DFT results

LaAuZn2 (#160) by r2SCAN -> formation energy -0.49 eV atom⁻¹
Ag2PbO2 (C2/c) by PBEsol -> ε∞ (isotropic average) 8.292, orientationally averaged refractive index in the long-wavelength limit 2.880
LaRhF6 (#148) by WC -> formation energy -2.74 eV atom⁻¹
V3MoSi2Ge2 (#25) by PBEsol -> crystallographic density Dx 6.750 g/cm³, average distance from each atom to its closest neighbor 2.531 angstrom, a 2.973 angstrom, cell parameter along the b axis 7.715 angstrom, lattice parameter c 4.828 angstrom, mean distance between the vanadium site and the 12 closest atoms 2.710 angstrom